DFT results

clean (110) surface of InP, etch step *In + *PH2 + HCl(g) → *In-Cl + PH3(g) (HCl turning PH2 into PH3; once the site has reacted with 2 HCl), 1.47 nm² cell
functional: transition-state theory on HSE06-D3(BJ)//r2SCAN+rVV10
remark: not checked against measurements; a higher saddle may lie on the way; the barrier may be largely the molecule's release from another site; the reference surface relaxed to a lower form
log10(rate/s⁻¹) per free site, from the gas at 1 Torr and 250 °C: 2.3
log10(rate/s⁻¹) per free site, from the gas at 1 Torr and 600 °C: 2.3
log10 k (k in s⁻¹) at 25 °C, starting from the adsorbed state: 1.1
log10 k (k in s⁻¹) at 250 °C, starting from the adsorbed state: 6.3
log10 k (k in s⁻¹) at 600 °C, starting from the adsorbed state: 9.0

(111)-oriented silicon in which every top surface atom carries one H atom, etch step (*Si)SiF3 + HCl(g) → *SiH + SiClF3(g) (HCl breaking the last Si-Si back bond), 1.15 nm² cell
functional: transition-state theory on HSE06-D3(BJ)//r2SCAN+rVV10 with a ωB97M-V cluster correction
remark: r2SCAN+rVV10 missed its lab check on barriers
log10(r/s⁻¹) for barrier crossing per vacant site from the gas at 1 Torr and 25 °C: -26.6
log10(r/s⁻¹) for barrier crossing per vacant site from the gas at 1 Torr and 250 °C: -14.2
log10(r/s⁻¹) for barrier crossing per vacant site from the gas at 1 Torr and 600 °C: -7.4
log₁₀ of the surface reaction rate constant k (s⁻¹) from the adsorbed state at 25 °C: -20.4
log₁₀ of the surface reaction rate constant k (s⁻¹) from the adsorbed state at 250 °C: -6.9

H-terminated Si(001)-(2×1), reaction SiH3CH3(g) + H* → SiH2CH3* + H2(g) (exchange with a surface group; the two bonds swap partners) at a surface Ge atom next to Si, 2.36 nm² cell
functional: transition-state theory on HSE06-D3(BJ)//r2SCAN+rVV10
remark: not checked against measurements
log10(r/s⁻¹) per free site from the gas at 1 Torr and 400 °C: -9.9
log10(r/s⁻¹) per free site from the gas at 1 Torr and 600 °C: -6.8
log10(r/s⁻¹) per free site from the gas at 1 Torr and 800 °C: -4.8
log10(r/s⁻¹) per free site from the gas at 1 Torr and 1000 °C: -3.4
log10 k for the surface reaction of the adsorbed reactant (k in s⁻¹, 400 °C): -2.2
log10 k for the surface reaction of the adsorbed reactant (k in s⁻¹, 600 °C): 1.4

SiO₂(101) (α-cristobalite) with a trimethylsilyl (TMS) coverage of 2.4 nm⁻², bound through O, and an OH coverage of 2.4 nm⁻², etch step (*O)Si(CH3)3 + COF2(g) → (*O)SiF(CH3)2 + CH3(COF)(g) (COF2 replacing CH3), 1.63 nm² cell
functional: transition-state theory on ωB97M-V//r2SCAN+rVV10
remark: r2SCAN+rVV10 missed its lab check on barriers; the saddle may be that of another motion
log10(rate/s⁻¹) per free site, from the gas at 1 Torr and 25 °C: -24.0
log10(rate/s⁻¹) per free site, from the gas at 1 Torr and 250 °C: -13.6
log10(rate/s⁻¹) per free site, from the gas at 1 Torr and 600 °C: -7.9
log10 k (k in s⁻¹) at 25 °C, starting from the adsorbed state: -18.3
log10 k (k in s⁻¹) at 250 °C, starting from the adsorbed state: -5.9
log10 k (k in s⁻¹) at 600 °C, starting from the adsorbed state: 0.7

clean tetragonal SrTiO₃(001) with SrO as the outermost layer, etch step CH3F(g) → CH3 (on 1 O) + F (on 2 Sr) (CH3F breaking its C-F bond), 1.21 nm² cell
functional: transition-state theory on HSE06-D3(BJ)//r2SCAN+rVV10
remark: not checked against measurements
log10(rate/s⁻¹) per free site, from the gas at 1 Torr and 25 °C: -27.1
log10(rate/s⁻¹) per free site, from the gas at 1 Torr and 250 °C: -14.5
log10(rate/s⁻¹) per free site, from the gas at 1 Torr and 600 °C: -7.5
log10 k (k in s⁻¹) at 25 °C, starting from the adsorbed state: -23.9
log10 k (k in s⁻¹) at 250 °C, starting from the adsorbed state: -8.4
log10 k (k in s⁻¹) at 600 °C, starting from the adsorbed state: -0.1

Cl-terminated Ge(100)-(2×1) (one Cl per dimer atom), etch step (*Ge)2(*GeCl)GeCl + H2O(g) → (*Ge)2GeCl(OH) + *GeHCl (H2O breaking the Ge-Ge dimer bond), 1.28 nm² cell
functional: transition-state theory on rev-vdW-DF2//r2SCAN+rVV10
remark: r2SCAN+rVV10 missed its lab check on barriers
log10(r/s⁻¹) for barrier crossing per vacant site from the gas at 1 Torr and 25 °C: -11.3
log10(r/s⁻¹) for barrier crossing per vacant site from the gas at 1 Torr and 250 °C: -5.7
log10(r/s⁻¹) for barrier crossing per vacant site from the gas at 1 Torr and 600 °C: -2.6
log₁₀ of the surface reaction rate constant k (s⁻¹) from the adsorbed state at 25 °C: -6.3
log₁₀ of the surface reaction rate constant k (s⁻¹) from the adsorbed state at 250 °C: 1.4
log₁₀ of the surface reaction rate constant k (s⁻¹) from the adsorbed state at 600 °C: 5.5

otherwise H-covered GaN(0001), reaction NH3(g) + C2H5* → NH2* + C2H6(g) (exchange with a surface group; the molecule's H atom bonds to the surface group's C atom, and the rest of the molecule stays on the surface) at a surface Ga atom, H on three top atoms in four, a neighbouring Ga bears H, 1.05 nm² cell
functional: transition-state theory on rev-vdW-DF2//r2SCAN+rVV10
remark: not checked against measurements
log10(rate/s⁻¹) per free site from the gas at 1 Torr, 700 °C: 1.7
log10(rate/s⁻¹) per free site from the gas at 1 Torr, 900 °C: 1.9
log10(rate/s⁻¹) per free site from the gas at 1 Torr, 1100 °C: 2.0
log10 k (s⁻¹) for barrier crossing from the adsorbed state, 700 °C: 3.9
log10 k (s⁻¹) for barrier crossing from the adsorbed state, 900 °C: 5.4
log10 k (s⁻¹) for barrier crossing from the adsorbed state, 1100 °C: 6.4

clean Si(001) 2×1, reaction AsH3(g) → AsH2* + H* (dissociative adsorption; AsH2 goes to the Si atom and H to the C atom) at the two atoms of one dimer (bare Si and bare C), 2.36 nm² cell
functional: transition-state theory on RPBE//r2SCAN+rVV10
remark: r2SCAN+rVV10 missed its lab check on barriers
log10(rate/s⁻¹) per free site from the gas at 1 Torr, 400 °C: -0.9
log10(rate/s⁻¹) per free site from the gas at 1 Torr, 600 °C: 0.0
log10(rate/s⁻¹) per free site from the gas at 1 Torr, 800 °C: 0.6
log10(rate/s⁻¹) per free site from the gas at 1 Torr, 1000 °C: 1.0

amorphous HfO₂ surface with an OH density of 6.7 nm⁻², reaction O-HfCl3* + H2O → O-HfCl2(OH)* + HCl (co-reactant's ligand exchange; following O-H* + HfCl4 → O-HfCl3* + HCl; the grafted Hf is bonded to one O and one OH of the surface), 1.19 nm² cell
functional: transition-state theory on RPBE//r2SCAN+rVV10
remark: r2SCAN+rVV10 missed its lab check on barriers; one patch of a glass that a learned potential made; the barrier may be largely the molecule's release from another site; the products lie above the transition state
log10(rate/s⁻¹) per free site from the gas at 1 Torr, 100 °C: -2.1
log10(rate/s⁻¹) per free site from the gas at 1 Torr, 200 °C: -1.2
log10(rate/s⁻¹) per free site from the gas at 1 Torr, 300 °C: -0.6
log10(rate/s⁻¹) per free site from the gas at 1 Torr, 400 °C: -0.2
log10 k (s⁻¹) for barrier crossing from the adsorbed state, 100 °C: 4.9
log10 k (s⁻¹) for barrier crossing from the adsorbed state, 200 °C: 6.5

β-Si3N4(0001) with 6.0 NH2 and 6.0 NH per nm², reaction N-HfCl(NH2)2* + NH3 → N-Hf(NH2)3* + HCl (co-reactant's ligand exchange; following N-H* + HfCl4 → N-HfCl3* + HCl and then N-HfCl3* + NH3 → N-HfCl2(NH2)* + HCl and then N-HfCl2(NH2)* + NH3 → N-HfCl(NH2)2* + HCl; the grafted Hf is bonded to one N and three NH2 of the surface), 1.50 nm² cell
functional: transition-state theory on rev-vdW-DF2//r2SCAN+rVV10
remark: r2SCAN+rVV10 missed its lab check on barriers; the products lie above the transition state
log10(rate/s⁻¹) per free site from the gas at 1 Torr, 100 °C: -4.3
log10(rate/s⁻¹) per free site from the gas at 1 Torr, 200 °C: -2.9
log10(rate/s⁻¹) per free site from the gas at 1 Torr, 300 °C: -2.0
log10(rate/s⁻¹) per free site from the gas at 1 Torr, 400 °C: -1.4
log10 k (s⁻¹) for barrier crossing from the adsorbed state, 100 °C: 0.1
log10 k (s⁻¹) for barrier crossing from the adsorbed state, 200 °C: 2.6

H-covered GaP(001)-2×2, reaction SiH4(g) + H* → SiH3* + H2(g) (exchange with a surface group; the molecule's H atom bonds to the surface group's H atom, and the rest of the molecule stays on the surface) at a surface P atom, one H on each dimer, 1.18 nm² cell
functional: transition-state theory on ωB97M-V//r2SCAN+rVV10
remark: not checked against measurements
log10(rate/s⁻¹) per free site from the gas at 1 Torr, 400 °C: -8.7
log10(rate/s⁻¹) per free site from the gas at 1 Torr, 550 °C: -6.5
log10(rate/s⁻¹) per free site from the gas at 1 Torr, 700 °C: -5.0
log10 k (s⁻¹) for barrier crossing from the adsorbed state, 400 °C: -2.0
log10 k (s⁻¹) for barrier crossing from the adsorbed state, 550 °C: 0.4
log10 k (s⁻¹) for barrier crossing from the adsorbed state, 700 °C: 2.1

LaF3(0001), ligand transfer F* + SiCl2(CH3)2 → Cl* + SiFCl(CH3)2, which hands Cl to a top La atom (originally bonded to 9 F), 1.33 nm² cell
functional: transition-state theory on rev-vdW-DF2//r2SCAN+rVV10
remark: r2SCAN+rVV10 missed its lab check on barriers; other bonds change too
log10(rate/s⁻¹) per free site, from the gas at 1 Torr and 150 °C: -1.3
log10(rate/s⁻¹) per free site, from the gas at 1 Torr and 250 °C: -0.9
log10(rate/s⁻¹) per free site, from the gas at 1 Torr and 350 °C: -0.6
log10 k (k in s⁻¹) at 150 °C, starting from the adsorbed state: 4.7
log10 k (k in s⁻¹) at 250 °C, starting from the adsorbed state: 6.1
log10 k (k in s⁻¹) at 350 °C, starting from the adsorbed state: 7.1

OH-covered m-ZrO₂(001) with 7.5 nm⁻² bridge-bonded OH, etch step *Zr + *OH + HF(g) → *Zr-F + H2O(g) (HF turning OH into H2O), 1.07 nm² cell
functional: transition-state theory on HSE06-D3(BJ)//r2SCAN+rVV10
remark: not checked against measurements; the products lie above the transition state
log10(rate/s⁻¹) per free site, from the gas at 1 Torr and 600 °C: 4.3
log10 k (k in s⁻¹) at 25 °C, starting from the adsorbed state: 11.5
log10 k (k in s⁻¹) at 250 °C, starting from the adsorbed state: 11.7
log10 k (k in s⁻¹) at 600 °C, starting from the adsorbed state: 11.8

AlN(0001̄) surface with hydrogen adatoms, reaction Al(CH3)3(g) + H* → Al(CH3)2* + CH4(g) (exchange with a surface group; the molecule's C atom bonds to the surface group's H atom, and the rest of the molecule stays on the surface) at a surface N atom, H on three top atoms in four, 1.00 nm² cell
functional: transition-state theory on RPBE//r2SCAN+rVV10
remark: not checked against measurements
log10(rate/s⁻¹) per free site from the gas at 1 Torr, 1100 °C: -1.9
log10(rate/s⁻¹) per free site from the gas at 1 Torr, 1350 °C: -1.6
log10(rate/s⁻¹) per free site from the gas at 1 Torr, 1600 °C: -1.4
log10 k (s⁻¹) for barrier crossing from the adsorbed state, 1100 °C: 9.2
log10 k (s⁻¹) for barrier crossing from the adsorbed state, 1350 °C: 9.9
log10 k (s⁻¹) for barrier crossing from the adsorbed state, 1600 °C: 10.4

fluorinated alpha-Al₂O₃(0001), 15.3 F/nm², ligand transfer F* + AlCl(CH3)2 → Cl* + AlF(CH3)2, which hands Cl to a top Al atom (originally bonded to 3 O and 3 F), 1.37 nm² cell
functional: transition-state theory on rev-vdW-DF2//r2SCAN+rVV10
remark: r2SCAN+rVV10 missed its lab check on barriers; a surface atom is also pulled from its site; the products lie above the transition state
log10(rate/s⁻¹) per free site, from the gas at 1 Torr and 150 °C: -12.1
log10(rate/s⁻¹) per free site, from the gas at 1 Torr and 250 °C: -9.7
log10(rate/s⁻¹) per free site, from the gas at 1 Torr and 350 °C: -8.0
log10 k (k in s⁻¹) at 150 °C, starting from the adsorbed state: -3.6
log10 k (k in s⁻¹) at 250 °C, starting from the adsorbed state: -0.5
log10 k (k in s⁻¹) at 350 °C, starting from the adsorbed state: 1.5